{"formula": "RhNiCu4", "sg": "P4/mmm, tetragonal", "xc": "DFT (LDA)", "C33 [GPa]": 251.6, "C44 [GPa]": 128.3, "ν (Hill average)": 0.350, "aggregate compressional wave velocity VP [km/s]": 5.639, "polycrystalline shear wave velocity [km/s]": 2.709, "Debye temperature (elastic) [K]": 405.1}
{"formula": "Sc4SnC2Se", "sg": "P-6m2, hexagonal", "xc": "DFT-PBEsol", "C33 [GPa]": 207.7, "C44 [GPa]": 69.82, "ν (Hill average)": 0.223, "aggregate compressional wave velocity VP [km/s]": 6.447, "polycrystalline shear wave velocity [km/s]": 3.848, "Debye temperature (elastic) [K]": 494.1}
{"formula": "Pd2Ni2Zn3", "sg": "R-3m, rhombohedral", "xc": "DFT-PBEsol", "C33 [GPa]": 286.7, "C44 [GPa]": 31.84, "ν (Hill average)": 0.391, "aggregate compressional wave velocity VP [km/s]": 4.797, "polycrystalline shear wave velocity [km/s]": 2.026, "Debye temperature (elastic) [K]": 292.8}
{"formula": "La2Cu6P3", "sg": "P-62m, hexagonal", "xc": "DFT-PBEsol", "C33 [GPa]": 214.6, "C44 [GPa]": 62.57, "ν (Hill average)": 0.286, "aggregate compressional wave velocity VP [km/s]": 5.270, "polycrystalline shear wave velocity [km/s]": 2.884, "Debye temperature (elastic) [K]": 381.0}
{"formula": "ordered LaIn0.25Ga0.75", "sg": "R-3m, rhombohedral", "xc": "DFT-PBEsol", "C33 [GPa]": 116.9, "C44 [GPa]": 24.11, "ν (Hill average)": 0.302, "aggregate compressional wave velocity VP [km/s]": 3.665, "polycrystalline shear wave velocity [km/s]": 1.952, "Debye temperature (elastic) [K]": 217.6}
{"formula": "SrPd2P4", "sg": "I4/mmm", "xc": "DFT (r2SCAN)", "C33 [GPa]": 152.2, "C44 [GPa]": 30.66, "ν (Hill average)": 0.331, "aggregate compressional wave velocity VP [km/s]": 5.373, "polycrystalline shear wave velocity [km/s]": 2.699, "Debye temperature (elastic) [K]": 335.4}
{"formula": "Hf3Co2Ga4", "sg": "P-6, hexagonal", "xc": "hybrid DFT (HSE06)", "C33 [GPa]": 194.1, "C44 [GPa]": 108.5, "ν (Hill average)": 0.287}
{"formula": "B82-Zr2Al", "sg": "P63/mmc", "xc": "hybrid DFT (HSE06)", "C33 [GPa]": 202.5, "C44 [GPa]": 69.19, "ν (Hill average)": 0.266, "aggregate compressional wave velocity VP [km/s]": 5.796, "polycrystalline shear wave velocity [km/s]": 3.274, "Debye temperature (elastic) [K]": 396.2}
{"formula": "Ca2VIr3", "sg": "P63/mmc", "xc": "DFT-PBEsol", "C33 [GPa]": 251.9, "C44 [GPa]": 39.36, "ν (Hill average)": 0.327, "aggregate compressional wave velocity VP [km/s]": 4.665, "polycrystalline shear wave velocity [km/s]": 2.368, "Debye temperature (elastic) [K]": 306.3}
{"formula": "MgSc2B6", "sg": "P6/mmm, hexagonal", "xc": "hybrid DFT (HSE06)", "C33 [GPa]": 401.1, "C44 [GPa]": 153.5, "ν (Hill average)": 0.116, "aggregate compressional wave velocity VP [km/s]": 11.45, "polycrystalline shear wave velocity [km/s]": 7.544, "Debye temperature (elastic) [K]": 1148}
{"formula": "Mg3PdAl3Ge2", "sg": "P-62m", "xc": "DFT-PBEsol", "C33 [GPa]": 127.8, "C44 [GPa]": 42.21, "ν (Hill average)": 0.277, "aggregate compressional wave velocity VP [km/s]": 5.682, "polycrystalline shear wave velocity [km/s]": 3.157, "Debye temperature (elastic) [K]": 403.4}
{"formula": "ScZrS3", "sg": "P-6c2", "xc": "DFT (r2SCAN)", "C33 [GPa]": 168.0, "C44 [GPa]": 46.67, "ν (Hill average)": 0.181, "aggregate compressional wave velocity VP [km/s]": 5.366, "polycrystalline shear wave velocity [km/s]": 3.350, "Debye temperature (elastic) [K]": 392.5}
{"formula": "Ca4Ga2N", "sg": "I41/amd", "xc": "DFT-PBEsol", "C33 [GPa]": 75.29, "C44 [GPa]": 35.54, "ν (Hill average)": 0.217, "aggregate compressional wave velocity VP [km/s]": 5.322, "polycrystalline shear wave velocity [km/s]": 3.200, "Debye temperature (elastic) [K]": 373.7}
{"formula": "Ta2Nb2CN3", "sg": "P-3m1, trigonal", "xc": "SOGGA", "C33 [GPa]": 514.1, "C44 [GPa]": 181.5, "ν (Hill average)": 0.297}
{"formula": "CaScTiPt2", "sg": "I-4m2, tetragonal", "xc": "DFT-PBEsol", "C33 [GPa]": 153.3, "C44 [GPa]": 29.08, "ν (Hill average)": 0.373, "aggregate compressional wave velocity VP [km/s]": 4.205, "polycrystalline shear wave velocity [km/s]": 1.895, "Debye temperature (elastic) [K]": 231.5}
{"formula": "Ti5Zn2Al", "sg": "I4/mmm, tetragonal", "xc": "DFT-PBEsol", "C33 [GPa]": 162.7, "C44 [GPa]": 97.87, "ν (Hill average)": 0.290, "aggregate compressional wave velocity VP [km/s]": 6.112, "polycrystalline shear wave velocity [km/s]": 3.326, "Debye temperature (elastic) [K]": 443.3}